1. Cu2 Mn1 Ni1(100) slab (space group I4̄m2), 7.2 Å slab: r2SCAN+rVV10 (remark: doubtful: it includes the strain energy of another functional's geometry) surface energy 2.22 J/m^2
2. Bi1 Ga2 Ge1(110) slab (space group I4̄2d), 4.2 Å slab: HISS (remark: doubtful: it includes the strain energy of another functional's geometry) surface energy 0.49 J/m^2